Calculated properties

With GW (G0W0@HSE06), we obtain for triclinic LiAgCdSiSe3Te (P1) a calculated VBM–CBM gap of 2.23 eV.